{"formula": "TiAl3-type InPd3", "case": "+2.25% uniaxial strain along [110]", "xc": "DFT-r2SCAN", "V/N [Å³ per atom]": 16.1}
{"formula": "Ir3RuSc4", "sg": "Im-3m", "xc": "LDA (VWN)", "remark": "doubtful: it includes the strain energy of another functional's geometry", "ΔE_mix vs. Pm-3m ScIr and Pm-3m ScRu [meV/atom]": -40.20}
{"formula": "RbTe", "sg": "Pbam", "xc": "DFT-PBEsol", "computed energy gap [eV]": 0.85}
{"formula": "VSn2Se6", "sg": "R-3", "xc": "vdW-DF-cx", "remark": "not the ground state; doubtful: it includes the strain energy of another functional's geometry", "formation enthalpy [eV per atom]": -0.46}
{"formula": "Ta4NiCo", "sg": "I422", "case": "+1.5% uniaxial strain along [001]", "xc": "DFT-r2SCAN", "remark": "without LO-TO splitting", "highest-frequency Γ mode without LO–TO splitting [cm⁻¹]": 320}
{"formula": "AuNiRh4", "sg": "P4/mmm", "xc": "MACE-MPA-0 (machine-learned potential)", "remark": "without LO-TO splitting", "highest-frequency Γ mode without LO–TO splitting [cm⁻¹]": 214}
{"formula": "Ag2SSnTe2", "sg": "P3m1", "xc": "DFT-r2SCAN", "electronic DOS in a window of about ±0.2 eV centered on the Fermi energy [states/eV per atom]": 0.597}
{"formula": "Cs2GeP2", "sg": "Ibam", "xc": "DFT (LDA)", "formation enthalpy [eV per atom]": -0.45}
{"formula": "PbCdSn2Se4", "sg": "C2/m", "case": "+1.5% biaxial strain in the (010) plane", "xc": "DFT-r2SCAN", "remark": "without LO-TO splitting", "highest-frequency Γ mode without LO–TO splitting [cm⁻¹]": 151}
{"formula": "C3Ti5W", "sg": "P3m1", "xc": "r2SCAN+SOC", "formation enthalpy [eV per atom]": -0.67}
{"formula": "BiLu2O8Sb", "sg": "C2", "xc": "DFT-HSE06", "formation enthalpy [eV per atom]": -2.18}
{"formula": "half-Heusler PdSbY", "xc": "DFT-HSE06", "computed lowest direct bandgap [eV]": 1.359}
{"formula": "AuIn2Ti", "sg": "P4/mmm", "case": "-3.6% uniaxial strain along [001]", "xc": "rev-vdW-DF2", "V/N [Å³ per atom]": 19.2}
{"formula": "Al2As3In3Sb2", "sg": "R3m", "case": "+3% biaxial strain in the (10-10) plane", "xc": "DFT-PBEsol", "V/N [Å³ per atom]": 29.6}
{"formula": "Ba2CaZn", "sg": "Cmm2", "xc": "DFT-r2SCAN", "V/N [Å³ per atom]": 43.2}
{"formula": "A15 PtV3", "case": "+1.5% uniaxial strain along [110], other dimensions held", "xc": "CHGNet 0.3.0 (machine-learned potential)", "wavenumber of the lowest-lying optical phonon at the Brillouin zone centre (negative if imaginary) [cm⁻¹]": 22.25}
{"formula": "N4Si2SrZn", "sg": "I-4", "xc": "GW (G0W0 from HSE06)", "computed lowest direct bandgap [eV]": 3.752}
{"formula": "FeOsC8O8", "sg": "C2/m", "xc": "DFT-r2SCAN", "remark": "doubtful: it includes the strain energy of another functional's geometry", "ΔE_mix vs. Ibam OsC4O4 and Ibam FeC4O4 [meV/atom]": -0.098}
{"formula": "S4Se2Sn2Zr", "sg": "Cm", "case": "+1.5% biaxial strain in the (010) plane, other dimensions held", "xc": "PET-OMat-S+D3(BJ) (machine-learned potential)", "remark": "without LO-TO splitting", "highest-frequency Γ mode without LO–TO splitting [cm⁻¹]": 316}
{"formula": "NiPtSi2Ti2", "sg": "Pmn21", "xc": "DFT-PBEsol", "Hill shear modulus [GPa]": 107.6, "isotropic Young's modulus in the Voigt–Reuss–Hill (VRH) scheme [GPa]": 272.9, "Hill-averaged Poisson ratio": 0.268, "longitudinal sound velocity vl (polycrystalline) [km s⁻¹]": 6.442, "isotropic aggregate VS [km s⁻¹]": 3.626, "elastic Debye temperature θD [K]": 501.7}
{"formula": "Nb6Cd3Ag", "sg": "Amm2", "xc": "DFT-PBEsol", "V/N [Å³ per atom]": 18.2}
{"formula": "Ge5S2Se2Te", "sg": "R3m", "xc": "M06-SX", "computed lowest direct bandgap [eV]": 1.196}
{"formula": "IrRu2", "sg": "I4/mmm", "case": "on the lattice of IrPt2", "xc": "optB88-vdW", "electronic DOS in a window of about ±0.2 eV centered on the Fermi energy [states/eV per atom]": 1.159, "mean magnitude of the group velocity on the Fermi surface [10⁵ m/s]": 4.942}
{"formula": "HfMoO6Ta2", "sg": "R3", "xc": "DFT-PBEsol", "remark": "doubtful", "formation enthalpy [eV per atom]": -2.21}